Eu3 Hg1 S1 Te3 [No. 160] by HSEsol => magnetic moment 2.62 μB/atom
CdRuNi2C (cadmium ruthenium nickel carbide) [No. 123], +4.5% [100] uniaxial strain by r²SCAN => volume 12.2 Å³/atom
strontium nickelate (SrNiO3) [No. 186], under biaxial strain of -0.75% in the (11-20) plane by HSE => calculated band gap 3.05 eV
GeAsS3 [C2/m], on the lattice of SiAsS3 by evGW0@r2SCAN => calculated smallest direct gap 2.488 eV, median energy of the optical transitions 5.047 eV